Hf3ZrIr2Ga6 [R3m, No. 160] | r2SCAN | D(E) averaged from about 0.4 eV below to about 0.4 eV above EF: 0.544 states/eV per atom | formation energy referenced to the R-3m phases of Hf2IrGa3 and Zr2IrGa3: 0.633 meV/atom
Mg3NiPd2Ga3 [P-62m] | r2SCAN (remark: doubtful) | D(E) averaged from about 0.4 eV below to about 0.4 eV above EF: 0.375 states/eV per atom
NbSe3 [P21/m] | TM | D(E) averaged from about 0.4 eV below to about 0.4 eV above EF: 0.332 states/eV per atom
TiSnSSe3, neutral Sn-on-Se antisite (site 4 of 6) in a sheet, 36-atom cell | r2SCAN | D(E) averaged from about 0.4 eV below to about 0.4 eV above EF: 0.295 states/eV per atom
Ca3InO [Pm-3m, No. 221], point defect Hf(Ca), on 1 of 21 sublattice sites | N12 | D(E) averaged from about 0.4 eV below to about 0.4 eV above EF: 0.474 states/eV per atom
AgSnSb [P3m1, No. 156] | rVV10 | D(E) averaged from about 0.4 eV below to about 0.4 eV above EF: 0.502 states/eV per atom
Ba3Nb2S7 [I4/mmm, No. 139] | HSE06 | D(E) averaged from about 0.4 eV below to about 0.4 eV above EF: 0.215 states/eV per atom
Ti3Pt [Pm-3n, No. 223] | r²SCAN-L | D(E) averaged from about 0.4 eV below to about 0.4 eV above EF: 1.248 states/eV per atom